Computed values

crystal & case & functional & remark & chemisorption or physisorption energy (negative if bound) [eV] & ΔE$_{ads}$ relative to the clean surface (positive = weaker adsorption) [eV] \\
\hline
Ru(dmpd)2 adsorbed on Ru(0001) precovered with 10.1 H per nm² & 1.59 nm² cell, dmpd: 2,4-dimethylpentadienyl & RPBE//rev-vdW-DF2 & the same calculation in rev-vdW-DF2 missed its lab check on clean surfaces; the search may have missed a lower arrangement of the layer & 1.46 & 0.55 \\